Simulation summary

Within GGA-PBEsol, ZrHfIr6 (P4/mmm) is found to have a softest optical mode frequency at q = 0 (negative if unstable) of 116.1 cm^-1, a phonon-induced electrical resistivity parallel to the basal plane at 300 K of 11.01 micro-ohm cm, a ρ$_c$ (phonon-limited, 300 K) of 10.87 micro-ohm cm, a λ$_e$-ph of 0.399 and a 300 K electron mean free path of 9.451 nm.
TiZrCu$_2$ (P4mm) was studied in GGA-PBEsol, where its ΔH$_f$ equals -0.13 eV atom⁻¹.
Within r²SCAN, HfNi$_2$Si$_2$ (I4/mmm) is found to have an atomic volume of 13.3 Å³ per atom.
Within HISS, Sc2SnP (Cmcm) (on the lattice of Sc2GaP) is found to have a DOS within ~0.2 eV of E$_F$ of 0.252 states/eV per atom.
Ca$_2$Au (I4/mmm) was studied in SevenNet-0 (machine-learned potential), where its atomic volume equals 29.8 Å³ per atom.
Al6N5P (P31m) (+2.4% biaxial strain in the (0001) plane) was studied in HSE, where its calculated energy band gap equals 4.06 eV.
In$_3$AlP$_2$Sb$_2$ (Pmm2) (at the lattice parameters of In$_3$AlP$_2$As$_2$) was studied in HSE, where its calculated smallest valence-to-conduction band gap at the same k-point equals 1.138 eV.
Within GGA-PBEsol, ScNi$_2$Si$_2$ (I4/mmm) is found to have a softest optical mode frequency at q = 0 (negative if unstable) of 173.4 cm^-1.